DFT results

Compound & Symmetry & System & Theory & Remark & Result \\
\hline
La2O3 & C2/m & (20-1) surface & r2SCAN & - & specific surface energy 0.49 J m⁻² \\
MgSeO$_3$·3H$_2$O & P2$_1$3, No. 198 & - & r2SCAN & - & compression modulus 42 GPa \\
copper(II) hydrogen sulfate(021) surface & P2$_1$/c, No. 14 & - & r²SCAN+U+rVV10 & perhaps lowered by a distortion & specific surface energy 0.39 J m⁻² \\
CuZn$_{23}$O$_{24}$ & C2/m, No. 12 & - & r²SCANh & the magnetic order is undecided & maximum local moment m$_{max}$ 0.72 μ_B; magnetic polarization J 0.03 T \\
Zr$_2$VAl$_3$ & P6$_3$/mmc, No. 194 & - & r2SCAN & - & compression modulus 119 GPa \\
Tl2ZnO2 & Ibam & - & HSE06 & - & computed minimum direct band gap 1.07 eV; computed band gap with SOC 0.92 eV \\
CaYScO$_4$ & Pnma, No. 62 & interstitial K atom & r²SCAN, against HSE06's band edges & - & donor ionization energy ΔE$_D$ from the conduction band edge 0.31 eV; energy separation between the deepest defect level and the nearest band edge 0.31 eV \\
Ba4Ag3Si20 & Pm-3n & - & r2SCAN & - & cell volume per atom 21.5 Å3/atom \\
Ni$_2$In$_2$Ga(0001) surface & P$\bar{3}$m1, No. 164 & ISPIN = 1 & r2SCAN & - & electron work function 4.11 eV \\
Y3Ga2 & P4/mbm & elements: metals & r2SCAN & - & minimum swap energy ΔE$_{swap}$ over pairs of unlike atoms 2.08 eV \\
CuZn2AlSe4 & I-42m & (001) surface & r²SCAN+rVV10 & - & specific surface energy 0.70 J m⁻² \\
Ca5Mg4Si4 & I4/m & - & r2SCAN & - & cell volume per atom 24.2 Å3/atom \\